PBEsol predicts that Li₅Ge₄ (Amm2, no. 38) has a bulk elastic modulus of 40 GPa.

r2SCAN gives ordered Cd₀.₅Zn₀.₅GeAs₂ (I4̄, no. 82) a calculated density of 5.41 g/cm3, a signed distance to the hull of all other phases (positive above) of 10 meV atom⁻¹ and a cohesive energy of 2.90 eV atom⁻¹.

r2SCAN predicts that NaLi₂Zr₃Se₄S₂ (Fddd, no. 70) has a calculated density of 4.89 g/cm3, a signed distance to the hull of all other phases (positive above) of 97 meV atom⁻¹, a cohesive energy of 4.65 eV atom⁻¹ and a DOS(EF) of 0.38 per eV per atom.

derived from Berry phases for the Born charges (r2SCAN+U) predicts that Ca4CrIrV2O12 (P-1) has a max. principal BEC of V of 12.77 e.

RPBE predicts that NaSrMg (P3m1) (compare: mixture) has a volume calculated with the RPBE functional of 38.00 Å³/atom and a formation energy computed using the RPBE functional of -0.020 eV atom⁻¹.

Boltzmann equation in r2SCAN gives GaAl(BO3)2 (R-3) (temperature: 300) a lattice thermal conductivity (κxx + κyy + κzz)/3 at 300 K (r2SCAN, BTE) of 20.79 W/m·K, a smallest principal value of the lattice thermal conductivity tensor at 300 K calculated with the r²SCAN functional of 19.6 W/m·K, a κL,max/κL,min at 300 K (r2SCAN, BTE) of 1.09, a mean relative spectral width of the phonon modes at 300 K from Boltzmann transport theory at the r²SCAN level of 0.82 % and an off-diagonal fraction κOD/κL at 300 K (BTE, r2SCAN) of 1.65 %.

r2SCAN predicts that Cu₃Zn₂Ga (P3m1, no. 156) has a magnetization M of 0.00 Bohr magnetons per atom.

HSE06 with independent particles, at long wavelengths gives BaPr₂Te₂F₄ (I4/mmm, no. 139) (wavelength: 193) a zero-frequency refractive index n(0) from HSE06 bands in the IPA of 2.41 and a long-wavelength birefringence in the independent-particle approximation with HSE06 bands of 0.244.

r2SCAN gives CaGaC₃ (R3̄m, no. 166) a magnetization M of 0.00 Bohr magnetons per atom.

PBEsol predicts that Ta6Nb2O13F11 (C2/m) has a bulk elastic modulus of 154 GPa.

r2SCAN gives the (11-3) surface of Hf7ZrO16 (P-1) a VBM depth below vacuum of 6.84 eV.

HSE06, with r2SCAN's spin-orbit correction gives BaCd₄S₅ (P4̄m2, no. 115) (wavelength: 355, thickness: 2000, diameter: 80, bias: 5, gap: HSE06, bands: semilocal) a calculated photodiode Eg of 2.45 eV.

revTPSS predicts that NbV₂ (Fd3̄m, no. 227) has an atomic volume of 14.9 Å³/atom.

As measured, SeO2 (selenolite, P42/mbc) has a density of 4.16 g/cm³ (calculated from X-ray cell). r2SCAN+rVV10 predicts that SeO₂ (P6₃/m, no. 176) has a calculated density of 3.80 g/cm3, a signed distance to the hull of all other phases (positive above) of 43 meV atom⁻¹ and a cohesive energy of 3.51 eV atom⁻¹.

r2SCAN predicts that the (210) surface of CaMnSb3 (Pbcm) has a γ_surf of 0.55 J/m^2.

r2SCAN+rVV10 predicts that Ta₉RhSb₂ (P3̄c1, no. 165) has a calculated density of 15.38 g/cm3, a signed distance to the hull of all other phases (positive above) of 60 meV atom⁻¹, a cohesive energy of 7.39 eV atom⁻¹ and a DOS(EF) of 0.64 per eV per atom.

anisotropic Eliashberg theory in r2SCAN gives β-MoB (Cmcm, no. 63) (spin-orbit: if heavy) an anisotropic Eliashberg Tc (r2SCAN, with any spin-orbit correction) of 4.8 K.

B3LYP gives ordered Sn₀.₂₅Ge₀.₇₅Se (R3, no. 146) a formation energy from the elements of -0.26 eV atom⁻¹.

Boltzmann equation in r2SCAN predicts that Mg₃Zn₃Mn₂Mo₇ON₁₄ (P3m1, no. 156) (temperature: 300) has a mean relative spectral width of the phonon modes at 300 K from Boltzmann transport theory at the r²SCAN level of 0.95 % and an off-diagonal fraction κOD/κL at 300 K (BTE, r2SCAN) of 2.02 %.

HSE06 gives orthorhombic perovskite HoGaO₃ (remark: 4f levels left out) a calculated bandgap of 5.75 eV.

a thermal average over PBEsol's bands (fitted to HSE06's) predicts that SrTi₂O₅ (Cmcm, no. 63) has a m*h,cond (HSE06 bands) of 1.154 mₑ.

r2SCAN+rVV10 gives the B₂NOF₇ (0 1 1) surface (P1, no. 1) a γ_surf of 0.15 J/m^2.

Boltzmann equation in PET-MAD, on a structure that the potential relaxed and DFT didn't gives KTl₃In₄S₈ (R3̄m, no. 166) (temperature: 300) a mean LTC at 300 K (phonon Boltzmann equation, machine-learned force field) of 1.03 W/m·K, a phonon thermal conductivity in the direction of highest conductivity at 300 K from Boltzmann transport calculations with an ML potential of 1.11 W/m·K, a min. principal κL (300 K, BTE, MLIP) of 0.87 W/m·K, a MLIP-based Boltzmann-transport lattice thermal conductivity anisotropy (highest/lowest direction) at 300 K of 1.28, a direction-averaged LTC in the isotopically pure limit at 300 K (MLP-based phonon BTE) of 1.03 W/m·K and an average fractional linewidth Γ/ω at T = 300 K from the phonon BTE with an ML potential of 6.22 %.

full matrix elements in PBEsol, on HSE06's bands predicts that ordered Cd₀.₅Zn₀.₅Te (P4̄m2, no. 115) (carriers: holes) has a full-matrix-element hole mobility of 160 cm² V⁻¹ s⁻¹.

r2SCAN gives ZrMnB4 (P6/mmm) a calculated bandgap of 0.00 eV.

r2SCAN predicts that Mg₂Ge₃O₈ (P6₃mc, no. 186) has a shear modulus μ of 79 GPa and a Young's modulus (Y) of 204 GPa.

HSE06 predicts that InGaAl2Sb4 (I-4) has a calculated bandgap of 1.30 eV.

r2SCAN+rVV10 gives TiNI (P4/nmm, no. 129) a formation energy from the elements of -1.34 eV atom⁻¹.

r2SCAN+rVV10 predicts that the KBiTe₂ (101̄4) surface (R3̄m, no. 166) has a γ_surf of 0.30 J/m^2.

r2SCAN gives PbSn₃As₄ (Cmmm, no. 65) a shear modulus μ of 40 GPa and a Young's modulus (Y) of 101 GPa.

r2SCAN+U gives Fe₄W₂O₉ (Cc, no. 9) an atomic volume of 11.3 Å³/atom.

r2SCAN+rVV10 predicts that Mg₂AgB₂ (R3̄m, no. 166) has a formation energy from the elements of -0.13 eV atom⁻¹.